| compound | symmetry | theory | result |
|---|---|---|---|
| triclinic OsC₆N₄H₈Cl₄ | P1̄ | r2SCAN+rVV10 | V_zz(Os) 48.6 ×10²¹ V/m²; asymmetry parameter of the electric field gradient at Os 0.74; size of the Os NMR quadrupolar coupling C_Q 1010 MHz; highest Os NQR frequency 550 MHz |
| monoclinic CoAuTe₄ | C2/m | r2SCAN+rVV10 | V_zz(Au) -21.9 ×10²¹ V/m²; asymmetry parameter of the electric field gradient at Au 0.12 |
| BaSr2Au6 | P6/mmm | DFT-r2SCAN | V_zz(Au) 27.0 ×10²¹ V/m²; asymmetry parameter of the electric field gradient at Au 0.18; size of the Au NMR quadrupolar coupling C_Q 357 MHz; highest Au NQR frequency 179 MHz |
| orthorhombic Pt₈Au | Immm | DFT-r2SCAN | V_zz(Au) 1.55 ×10²¹ V/m²; asymmetry parameter of the electric field gradient at Au 0.39; size of the Au NMR quadrupolar coupling C_Q 20.5 MHz; highest Au NQR frequency 10.5 MHz |
| orthorhombic Cs₅PtAu₂ | Pbam | DFT-r2SCAN | V_zz(Pt) 2.87 ×10²¹ V/m²; asymmetry parameter of the electric field gradient at Pt 0.68; V_zz(Au) 1.96 ×10²¹ V/m²; asymmetry parameter of the electric field gradient at Au 0.53; size of the Au NMR quadrupolar coupling C_Q 25.9 MHz; highest Au NQR frequency 13.5 MHz |
| La4Au2O | Cmce | DFT-r2SCAN | V_zz(Au) 31.4 ×10²¹ V/m²; asymmetry parameter of the electric field gradient at Au 0.63; size of the Au NMR quadrupolar coupling C_Q 415 MHz; highest Au NQR frequency 221 MHz |
| orthorhombic GeIrO₄ | Cmmm | DFT-r2SCAN | V_zz(Ir) -20.0 ×10²¹ V/m²; asymmetry parameter of the electric field gradient at Ir 0.32 |
| trigonal KHgUBr₆ | P3̄1c | r2SCAN+U | V_zz(Hg) 0.81 ×10²¹ V/m²; asymmetry parameter of the electric field gradient at Hg 0.07 |